1. tetragonal ordered AlAs0.4Sb0.6 [I-4m2]: DFT (r2SCAN) calculated max. energy gap near E_F 1.142 eV, calculated E_gap (HOMO-LUMO) 1.142 eV
2. beta-AgI [P6_3mc], Br on the I site (Br_I), site fraction 1/18: GFN1-xTB (tight binding) calculated max. energy gap near E_F 2.661 eV, calculated E_gap (HOMO-LUMO) 2.661 eV; vs observed: undoped AgI (wurtzite, P63mc): band gap = 2.8 eV (300 K)
3. 2H-MoS2: TPSS calculated max. energy gap near E_F 0.904 eV, calculated E_gap (HOMO-LUMO) 0.904 eV
4. WMoTe4 [P-6m2], neutral Te vacancy (next to 3 W), 24-atom cell: DFT (LDA) calculated max. energy gap near E_F 0.242 eV, calculated E_gap (HOMO-LUMO) 0.242 eV